Simulation summary

According to DD-PBE0 on HSE06 geometries, a Sc–S defect pair (Sc_Al–S_N) in w-aluminium nitride (charge 0, spin 1/2, about Cs symmetry, nucleus: N with 4 Al at 1.87 to 1.91 Å, 5.34 Å from the atom with the most spin) (remark: rough, as it's sensitive to the k-mesh) has a ¹⁴N Fermi contact hyperfine constant of 3.67 MHz and an axial part b of the ¹⁴N hyperfine interaction (A∥ = a_iso + 2b) of 0.16 MHz.